First-principles data

awaruite (Ni₃Fe)
functional: DFT-PBEsol
cell parameter a: 3.488 Å
ρ_calc: 9.077 g cm⁻³
mean distance to the closest neighbouring atom: 2.466 Å
measured: a = 3.54 Å (L1_2)

trigonal Ru₃IrCo₃ in P3m1, under uniaxial strain of -2% in the [0001] direction
functional: DFT-PBE
cell parameter a: 2.685 Å
c lattice constant: 28.44 Å
ρ_calc: 12.57 g cm⁻³
mean distance to the closest neighbouring atom: 2.524 Å
minimum first-shell coordination distance d_min of Ru: 2.511 Å
maximum first-shell Ru–neighbour separation r_max: 2.685 Å

hexagonal Li₆NSb in P6̄m2
functional: DFT-PBEsol
cell parameter a: 4.240 Å
c lattice constant: 7.330 Å
ρ_calc: 2.581 g cm⁻³
mean distance to the closest neighbouring atom: 2.242 Å

monoclinic TmNi₈P₂ in C2/m
functional: DFT-PBE
cell parameter a: 10.72 Å
unit-cell parameter b: 3.665 Å
c lattice constant: 8.512 Å
∠(a, c) of the conventional cell: 127.0 degrees

TiIr3O8 in C2/m
functional: DFT-PBEsol
cell parameter a: 9.023 Å
unit-cell parameter b: 6.184 Å
c lattice constant: 4.524 Å
ρ_calc: 9.899 g cm⁻³
mean distance to the closest neighbouring atom: 1.955 Å
∠(a, c) of the conventional cell: 90.34 degrees

monoclinic Ge₈SSe₇ in Pm
functional: rev-vdW-DF2
cell parameter a: 8.745 Å
unit-cell parameter b: 3.866 Å
c lattice constant: 10.95 Å
ρ_calc: 5.228 g cm⁻³
mean distance to the closest neighbouring atom: 2.566 Å
∠(a, c) of the conventional cell: 90.17 degrees

tetragonal Fe₂Mn in I4/mmm, under uniaxial strain of -3% in the [110] direction
functional: DFT-PBEsol
remark: doubtful
cell parameter a: 2.414 Å
c lattice constant: 10.69 Å
ρ_calc: 8.890 g cm⁻³
mean distance to the closest neighbouring atom: 2.412 Å
minimum first-shell coordination distance d_min of Fe: 2.412 Å
maximum first-shell Fe–neighbour separation r_max: 2.551 Å

orthorhombic TiNbO₄ in Cmmm, +1% isotropic strain within the (001) plane
functional: DFT-PBEsol
cell parameter a: 6.687 Å
unit-cell parameter b: 6.826 Å
c lattice constant: 2.926 Å
ρ_calc: 5.091 g cm⁻³
mean distance to the closest neighbouring atom: 1.989 Å
minimum first-shell coordination distance d_min of Nb: 2.025 Å